Calculated properties

When Ba substituting for La in La2Pt4Ga3Al [P-4m2] (1 in 8) is calculated with HSEsol, the density of electronic states g(E) within roughly 0.4 eV on either side of the Fermi level is 0.524 states/eV per atom.